(101) face of alpha-cristobalite SiO2 carrying 4.9 hydroxyls per square nanometre as single silanols, surface O atom (bonded to Si, and to V of the adsorbate; 0.4 Å below the adsorbate-free surface's top heavy atom) beside the adsorbed product of the step O-VO(OiPr)2* + H → O-VO(OiPr)(OCMe2)* + H2 (earlier: VO(OiPr)3 binds at O-H and loses OiPr as iPrOH), adsorption density 0.61 nm⁻² / r²SCAN ΔSCF on r²SCAN+rVV10 geometries (remark: its lab check passed, but had no case like this; the product may have lower forms) / O 1s BE (vs. E_vac of the adsorbate-free surface, one-point calibration to experiment) 536.06 eV / O 1s binding energy shift relative to the substrate peak -1.91 eV / O 1s CLS in the initial-state approximation, relative to the substrate peak -1.25 eV / screening component of the substrate-referenced oxygen 1s binding-energy shift -0.66 eV
hydroxylated (-111) surface of monoclinic HfO2 with 2.3 terminal and 2.3 bridging OH groups per nm², O atom (in C3NiO3; bonded to C; one of 3 alike) of the adsorbed product of the step Ni(CO)4 → Ni(CO)3* + CO, adsorption density 0.76 nm⁻² / PBEsol ΔSCF on r²SCAN+rVV10 geometries (remark: its lab check passed, but had no case like this; the product may have lower forms; less sure, as electrons probably drifted into a level that the hole pulls down) / O 1s BE (vs. E_vac of the adsorbate-free surface, one-point calibration to experiment) 538.68 eV / O 1s binding energy shift relative to the substrate peak 3.33 eV
clean α-Al2O3(0001) slab, surface O atom (bonded to 3 Al, and to Ta of the adsorbate; level with the adsorbate-free surface's top heavy atom; one of 3 alike) beside intact adsorbed TaF5, adsorption density 0.73 nm⁻² / PBEsol ΔSCF on r²SCAN+rVV10 geometries (remark: its lab check passed, but had no case like this) / O 1s BE (vs. E_vac of the adsorbate-free surface, one-point calibration to experiment) 536.50 eV / O 1s binding energy shift relative to the substrate peak 1.03 eV